Calculated properties

Crystal  Space group  System  Theory  Result
tetragonal ScAlN<sub>2</sub>  P4/mmm  -  GGA-PBEsol  mean atomic volume 10 Å3/atom
Au9Ag2CuIn3  P3m1  at 6 GPa  GGA-PBE  relative volume change -5.534 %